Computed values

We ran HSE on interstitial Au in Ga7AlAs8 in F-43m (an ordered alloy) (remark: a lower state may be missing; this method missed its lab check) and found that its highest stable charge state is 1 e and its lowest value of q among the stable charge states is -1 e. When the transition structure for gas-phase silyl-group transfer between CrO2Cl2 and Si2Cl6 to form CrO2(SiCl3)Cl and SiCl4 (on the singlet surface) is calculated with ωB97X-D3(BJ), the interatomic distance R(Si-Cl) of the incipient bond is 2.44 Å and the Mayer bond order of the incipient Si···Cl bond is 0.50. When substitutional nitrogen (N_O) near the interface in an amorphous HfO2-on-In2O3 stack, both layers amorphous (a-In2O3 side of interface 1, d = 2.3 Å) is calculated with r²SCAN (remark: one site in one model; shallow levels aren't counted; includes a wider rearrangement of the stack; a more oxidized form may be more stable), the q(E_F = E_VBM), a-In2O3 is 5 e and the stable charge state at the CBM of amorphous In2O3 is 2 e. When the platinum interstitial (Pt(i)) in ferroelectric lithium tantalate in #161 is calculated with r²SCAN, the net atomic charge of Pt from Bader analysis, defect charge state 0 is -0.06 e and the net atomic charge of Pt from Bader analysis, defect charge state -2 is -0.79 e. When the removal of one surface atom as ZrO2(g) on initially bare ZrN(100) with 2.4 N per nm² removed and 2 O put in place of each (in-plane supercell area: 0.84 nm2) is calculated with RPBE//r²SCAN+rVV10 (remark: not checked against measurements; a rebuilt layer, which a real surface needn't reach; an upper bound), the energy cost of removal at the easiest site found, with any ligands abstracted from the surface is 5.11 eV. We ran DFT-LDA on t-phase ZrO2 (space group P42/nmc) with 6.25 cation% Sc and 3.12 cation% W (fully relaxed, single Zr29Sc2WO64 SQS) (remark: the same calculation in r2SCAN+rVV10 missed its lab check) and found that its ΔE relative to the polar Pca2_1 phase is 9.8 meV per formula unit. When a C atom (bonded to 3 H and Ga; one of 3 alike) of intact adsorbed GaMe3 on Si(100)-(2×1), with one NH2 and one H on each dimer, and every NH2 on the same side of the row (coverage 0.85 per nm²) is calculated with PBEsol ΔSCF on r²SCAN+rVV10 geometries (remark: its lab check passed, but had no case like this), the binding energy E_b of the carbon 1s level with respect to the vacuum level of the surface without adsorbates (calibrated to one measured line) is 287.45 eV. When Ta(NH)I4(ads) → Ta(NH)I3(ads) + I(ads) on ε-TaN(10-11) (N termination) is calculated with rev-vdW-DF2 (remark: this method puts whole depositions too far uphill; a pose with a barely broken bond is lower), the reaction energy relative to isolated adsorbed species, without coadsorbate interactions is -0.32 eV. When an In atom (with a share of the trapped electrons; neighbours O at 2.18, 2.23, 2.25, 2.26 and 2.34 Å; nearest metal In at 2.78 Å; 1.97 Å from the defect) at an O vacancy with one H 2.3 Å away (charge -1; as H on metal; the missing O was bonded to 3 In; the metals nearest to the vacant site are In at 1.3 Å, In at 2.0 Å, In at 2.5 Å, In at 3.7 Å and In at 3.8 Å) in amorphous indium gallium oxide with an atomic In:Ga ratio of 3:1 is calculated with LAK on r²SCAN geometries (remark: such values missed their lab check, which had only other elements; a learned potential made the glass; the structure isn't a minimum in HSE06; it may ionize in a larger cell; metals trap two of the electrons, and in HSE06 such forms are almost never as stable as charge +1), the C_Q (e²qQ/h) of ¹¹⁵In is -196 MHz and the η_Q is 0.72. We ran DFT-LDA on Pca2₁ HfO2 with 6.25% Na on cation sites, compensated by vacancies on 4.69% of O sites (mechanically free, single Hf30Na2O61 SQS, monodomain, long axis as 1, polarization as 3, sign of P taken from the fluorite reference) (remark: not checked against measurements; the polar phase is strongly distorted) and found that its stiffness tensor element c11 is 269 GPa, its stiffness tensor element c22 is 396 GPa, its stiffness tensor element c33 is 397 GPa, its stiffness tensor element c23 is 142 GPa, its stiffness tensor element c13 is 95 GPa and its stiffness tensor element c12 is 144 GPa. We ran GGA-PBEsol on the band of the antisymmetric C-H stretch of CH3 bonded to Pt (6 modes per cell) at the reacting site after the step Pt(MeCp)Me3 → C9H15Pt* + H* (Pt(MeCp)Me3 dissociates at a C-H bond of the ring's methyl) on Ir(111), with a quarter layer of O in fcc hollows (2×2) (slab model with a cell area of 1.0 nm²) (remark: not checked against measurements; the product may have lower forms) and found that its integrated IR absorption intensity per cell, polarised along the surface normal is 32 km/mol. When an added C atom in PtAl2 in Fm-3m (having taken the site of one Pt, which it pushed off) is calculated with RPBE + defect scattering theory (remark: not checked against measurements; less reliable, as a host atom has left its site; another form has nearly the same energy), the dilute-limit defect resistivity per at.% is 17.5 μΩ cm per at.%. When an I atom (bonded to Si, and to 2 Co of the surface; one of 2 alike) of intact adsorbed SiH2I2 on pristine Co(0001) (adsorbate coverage of 1.19 per nm²) is calculated with r²SCAN ΔSCF on r²SCAN+rVV10 geometries (remark: not checked against measurements; at best metastable, as a reacted form is lower), the ΔBE(I 3d5/2) vs. I bonded to Si in SiH2I2(g) (adsorbate-free surface work function Φ added) is -0.89 eV, the I 3d5/2 BE shift, initial-state part (adsorbate-free surface WF added, reference: I bonded to Si in gas-phase SiH2I2) is 2.10 eV and the electronic relaxation part of the work-function-corrected iodine 3d5/2 XPS shift vs. I attached to Si in SiH2I2 vapour (Φ of the adsorbate-free surface added) is -2.99 eV. We ran HSE06 on r²SCAN geometries on an O atom (bonded to 2 In and 1 Zn; 3.01 Å from the defect) at an O vacancy (charge 0; the missing O was bonded to 3 In; nearest metals In at 1.6 Å, In at 2.0 Å, In at 2.4 Å, Zn at 3.1 Å and In at 3.5 Å) in amorphous indium zinc oxide with an atomic In:Zn ratio of 2:1 (remark: such values missed their lab check; a learned potential made the glass) and found that its ¹⁷O quadrupolar coupling constant C_Q is 4.63 MHz. When the silicon–fluorine complex (Si(Hf)–F(O)) in HZO in #7 (polar orthorhombic phase, Hf and Zr in alternate (001) planes, charge 0, spin 1/2, on the O site with 2 Hf and 1 Zr at a mean 2.11 Å, about C1 symmetry, nucleus: O with 1 Si at 1.68 Å, 1 Hf at 2.17 Å and 1 Zr at 2.37 Å, 1.68 Å from the atom with the most spin) is calculated with HSE (remark: this charge is never the stable one), the ¹⁷O A_iso is -78.2 MHz, the electron–nuclear dipolar coupling constant T for ¹⁷O (A∥ = A_iso + 2T) is -10.9 MHz, the quadrupolar coupling constant χ of oxygen-17 is -3.81 MHz, the quadrupolar asymmetry parameter η_Q is 0.79, the net spin within the atom's Voronoi cell is 0.070 electrons and the s contribution to the site's PAW-sphere spin magnetisation is 0.009 electrons. We ran PBEsol at r²SCAN's lattice on the nitrogen–yttrium complex (N(i)–Y(Al)) in wurtzite aluminum nitride (charge +3, C1 symmetry, local vibrational mode: the highest of 2, mainly a stretch of N-N) (remark: the structure may be metastable in r2SCAN) and found that its wave number within the harmonic approximation is 1485 cm⁻¹. When the reaction Al(N(CH3)2)2(Cp)* → Al(N(CH3)2)2* + (Cp)* on Al-terminated NiAl(100) is calculated with RPBE//rev-vdW-DF2 (remark: this method puts whole depositions too far uphill; an adsorbate's ring lies on the surface, and has nearly left its metal), the reaction energy relative to isolated adsorbed species, without coadsorbate interactions is -0.73 eV. We ran r²SCAN+rVV10//rev-vdW-DF2 on the reaction MoCp(CO)2(NO)* → MoCp(CO)(NO)* + CO* on Mo(321) precovered with 10.8 H per nm² (1.67 nm² cell) (remark: the same calculation in rev-vdW-DF2 missed its lab check on clean surfaces' barriers; an adsorbed state may be short-lived) and found that its forward barrier E_a,fwd, referenced to the adsorbed reactant is 0.33 eV. When the scandium–scandium complex (Sc(Zr)–Sc(Zr)) in baddeleyite (zirconium dioxide) (charge state -1, total spin 1/2, approximate point group C1) is calculated with r²SCAN on HSE06 geometries (remark: this charge is never the stable one), the sum of O atomic spin populations is 1.04 electrons, the sum of Sc atomic spin populations is -0.02 electrons and the sum of Zr atomic spin populations is -0.02 electrons. We ran r²SCAN with semicore states on an O atom (bonded to 3 In and 1 Zn at 1.96 to 2.30 Å) in amorphous In-Ga-Zn-O (In:Ga:Zn = 3:1:1) (pristine, quenched model 8) (remark: such values missed their lab check; a learned potential made the glass) and found that its ¹⁷O quadrupolar coupling constant C_Q is 1.70 MHz. When the sulfur–calcium complex (S(N)–Ca(Ga)) in wurtzite gallium nitride in #186 (spin magnetic moments of 1 and 0 μB in charge states +1 and 0, respectively) is calculated with HSE (remark: such values missed their lab check), the emission FWHM at 0 K for electron capture in charge state +1 is 0.41 eV. When the transfer of one hydrogen atom from CoH(PF3)4* to the surface, leaving Co(PF3)4*, on I-modified CoSi(100) (Co/Si-terminated, 3.8 preadsorbed I/nm²) (periodic surface cell of 1.56 square nanometres) is calculated with r²SCAN+rVV10//rev-vdW-DF2 (remark: the same calculation in rev-vdW-DF2 missed its lab check on clean surfaces' barriers; the search may have missed a lower arrangement of the layer; any barrier to entering the layer is left out; the slab's lower magnetic state isn't used), the E_TS − E(gas-phase reactant) is -0.08 eV. When the yttrium–fluorine complex (Y(Al)–F(O)) in α-aluminum oxide (charge-state-specific ground-state geometry) is calculated with HSE (remark: not checked against measurements), the ΔE_form at ε_vol = -1.5% (hydrostatic), q = -1, E_F at VBM is 448 meV, the ΔE_form at ε_vol = +1.5% (hydrostatic), q = -1, E_F at VBM is -450 meV, the strain-induced shift in formation energy under +2% in-plane biaxial strain on (001), q = -1, E_F = E_VBM is -1454 meV, the strain-induced shift in formation energy for the lowest-energy defect orientation, uniaxial stress along [100], -1% strain, q = -1, E_F = E_VBM is 142 meV and the strain-induced shift in formation energy for the lowest-energy defect orientation, uniaxial stress along [100], +1% strain, q = -1, E_F = E_VBM is -308 meV. When the (000-1) face of 4H-SiC with one H on each top C atom, after adsorbing 1.0 HCl units per nm² (in-plane supercell area: 0.98 nm2) is calculated with r²SCAN+rVV10 (remark: a rebuilt layer, which a real surface needn't reach; from a provisional projection; on the hexagonally stacked one of this polytype's two terraces), the H-C ICOHP (avg.), added H attached to 1 C is -9.03 eV and the average H–C ICOBI of added H atoms coordinated to 1 C is 0.87.